ordered WSe1.25S0.75 in Cm, monoclinic | r²SCAN+D3(BJ) | distance from sulfur to the closest atom in its first coordination shell: 2.398 Å | longest S bond length in the first coordination shell: 2.409 Å
ordered Cd0.4Hg0.6S0.4Se0.6 in Cm, monoclinic | r2SCAN | distance from sulfur to the closest atom in its first coordination shell: 2.550 Å | longest S bond length in the first coordination shell: 2.592 Å
ordered Sn0.75Si0.25SSe in P2/m, monoclinic | HSE06+D3 | distance from sulfur to the closest atom in its first coordination shell: 2.303 Å | longest S bond length in the first coordination shell: 2.567 Å
Pb8S5SeTe2 in P2/m | HSE06 | distance from sulfur to the closest atom in its first coordination shell: 2.963 Å | longest S bond length in the first coordination shell: 3.063 Å
molybdenum sesquisulfide in P2_1/m, monoclinic | r2SCAN | distance from sulfur to the closest atom in its first coordination shell: 2.321 Å | longest S bond length in the first coordination shell: 2.696 Å
C20H8N2S4 in P2_1, monoclinic | rVV10 | distance from sulfur to the closest atom in its first coordination shell: 1.738 Å | longest S bond length in the first coordination shell: 1.746 Å
C6Cl2N2S4 in P2_1/c, monoclinic | r²SCAN+D3(BJ) | distance from sulfur to the closest atom in its first coordination shell: 1.627 Å | longest S bond length in the first coordination shell: 1.731 Å
Cu3SbS4 in P-43m, cubic, -2% biaxial strain in the (110) plane | r2SCAN (remark: doubtful: the cells may differ in a second way, such as a distortion that only some of them made, so their differences needn't come from the stated change) | distance from sulfur to the closest atom in its first coordination shell: 2.385 Å
C2H8N6NiS2 in P21/c | r²SCAN+rVV10 | distance from sulfur to the closest atom in its first coordination shell: 1.762 Å | longest S bond length in the first coordination shell: 1.762 Å
ordered CuVSe1.5S1.5 in Pm, monoclinic, +1.5% uniaxial strain along [001] | r²SCAN+D3(BJ) (remark: doubtful) | distance from sulfur to the closest atom in its first coordination shell: 2.303 Å
Ag2SiS3 in P2_1/c, monoclinic | r2SCAN | distance from sulfur to the closest atom in its first coordination shell: 2.092 Å | longest S bond length in the first coordination shell: 2.178 Å
Pt4SnS10 in C2/m, monoclinic | r²SCAN+D3(BJ) | distance from sulfur to the closest atom in its first coordination shell: 2.383 Å | longest S bond length in the first coordination shell: 2.552 Å
Ag2Te2S in C2/m, monoclinic | r2SCAN | distance from sulfur to the closest atom in its first coordination shell: 2.427 Å | longest S bond length in the first coordination shell: 2.704 Å